First-principles data

When CuHf3 (P4/mmm, No. 123) is calculated with r2SCAN meta-GGA, the bulk elastic modulus is 119 GPa.

We ran r2SCAN meta-GGA on Zn3Pt4Mn2 (C2/m, No. 12) and found that its bulk elastic modulus is 172 GPa.

When Rh7Ge (Fm-3m, No. 225) is calculated with r2SCAN meta-GGA, the bulk elastic modulus is 263 GPa.

We ran r²SCAN+U on KCr(SO4)2 (chromium potassium sulfate) (P-3, No. 147) and found that its bulk elastic modulus is 30 GPa.

We ran r2SCAN meta-GGA on Sn2Mg5Sr (Immm, No. 71) and found that its bulk elastic modulus is 41 GPa.

We ran r2SCAN meta-GGA on GaRhFeTa (F-43m, No. 216) and found that its bulk elastic modulus is 210 GPa.

When GaAuCu2Te4 (I-42m, No. 121) is calculated with r²SCAN+rVV10, the bulk elastic modulus is 62 GPa.

When Y8GeTe3S3 (R-3m, No. 166) is calculated with r²SCAN+rVV10, the bulk elastic modulus is 71 GPa.

When AlPd6La (P4/mmm, No. 123) is calculated with r2SCAN meta-GGA, the bulk elastic modulus is 139 GPa.

We ran r2SCAN meta-GGA on Au4AgCa (F-43m, No. 216) and found that its bulk elastic modulus is 109 GPa.

We ran r2SCAN meta-GGA on AuCuBa2 (Pmc2_1, No. 26) and found that its bulk elastic modulus is 26 GPa.

We ran r2SCAN meta-GGA on Pt5Sc (Cmmm, No. 65) and found that its bulk elastic modulus is 231 GPa.

When Cr4MnZnTe8 (F-43m, No. 216) is calculated with r²SCAN+rVV10, the bulk elastic modulus is 59 GPa.

When ordered Sr0.5Ca0.5AgF3 (P2_1/c, No. 14) is calculated with r2SCAN meta-GGA, the bulk elastic modulus is 61 GPa.

We ran r²SCAN+rVV10 on V2Se (P4/nmm, No. 129) and found that its bulk elastic modulus is 76 GPa.

When Y3Mg3PtCu2 (P-62m) is calculated with r2SCAN meta-GGA, the bulk elastic modulus is 69 GPa.